With PBEsol, we obtain for YAl2InN4 (P2/m) a formation enthalpy of -0.97 eV per atom.
With r2SCAN+D3(BJ)-ATM, we obtain for the (010) surface plane of Ba$_{6}$NO$_{3}$F$_{2}$ (C2/m) (slab thickness = 17.6 Å) a theoretical VBM–CBM gap of 0.00 eV.